formula, symmetry, system, method, remark, result
ordered TiTa₀.₇₅Nb₀.₂₅C₂, #2, "S atom occupying a C lattice site (site 4 of 4), 1 in 16", r²SCAN+rVV10, -, density of states within about 0.4 eV of the Fermi level 0.313 states/eV per atom
Ga₂AlN₃, #157, "In atom occupying a Ga lattice site (site 1 of 2), 1 in 12", HSE06 hybrid DFT, doubtful: it includes the strain energy of another functional's geometry, substitution energy 1.77 eV
L12 PtNi₃, -, -, PBEsol+DMFT, -, largest lasting moment of a d shell in the paramagnet 0.321 μB; largest instantaneous moment of a d shell 1.056 μB
Cu2CoSnSe4, I-42m, "Pb substituting for Cu, 1 in 8", r2SCAN meta-GGA, doubtful, net spin moment of the cell 0.000 μB; largest spin moment on one atom 2.277 μB
Ga₃Bi(101̄0) slab, #194, 11.4 Å film, OFR2, -, work function 4.12 eV
RuCoPbO₆(112̄0) slab, #149, 5.0 Å film, HSEsol, -, net magnetic moment 0.33 μB per atom
SrGeF, R-3m, -, DFT (PBEsol), -, elastic constant C13 33.93 GPa; elastic constant C33 95.45 GPa; elastic constant C44 40.39 GPa; Poisson's ratio (Hill average) 0.247; longitudinal speed of sound in a polycrystal 4.723 km/s; transverse speed of sound in a polycrystal 2.738 km/s
CaF₂, #225, "Cr atom occupying a Ca lattice site, 1 in 8", DFT-LDA, -, net spin moment of the cell 4 μB; largest spin moment on one atom 3.993 μB
Ta₃W₃Mo, #8, "neutral Ta vacancy defect (site 3 of 3), 28-atom cell, from the pure elements", DFT (PBEsol), -, formation energy 4.05 eV
TlCr₃Se₅, #2, "Ni atom occupying a Cr lattice site (site 3 of 4), 1 in 12", DFT (PBEsol), doubtful, density of states within about 0.4 eV of the Fermi level 0.353 states/eV per atom; spin polarisation near the Fermi level 55.98 %; net spin moment of the cell 30.26 μB; largest spin moment on one atom 2.830 μB
Au₃Ag₂Sn₂(100) slab, #12, 9.9 Å film, DFT (PBEsol), -, surface energy 0.64 J/m²
Mg2Y3In, P4/mmm, "(110) surface, 10.6 Å film", r²SCAN+D3(BJ)-ATM, -, work function 3.77 eV
Y₂IrSi₂(010) slab, #12, 8.3 Å film, vdW-DF-cx, -, work function 3.40 eV
Ti₃Cu₂O(001) slab, #213, 10.0 Å film, DFT (PBEsol), -, work function 3.88 eV
Hf3GaN, Cmcm, "neutral N vacancy, 30-atom cell, from the pure elements", PET-MAD-S 1.6 (machine-learned potential), -, formation energy 4.29 eV
Y₂CoPtC, #123, "Zn atom occupying a Co lattice site, 1 in 6", MS0, doubtful: it includes the strain energy of another functional's geometry, substitution energy 0.84 eV